Computed values

crystal	symmetry	case	theory	computed electronic band gap [eV]
Co3Pt2	P-3m1	+1.5% biaxial strain in the (0001) plane, other dimensions held	WC	0.00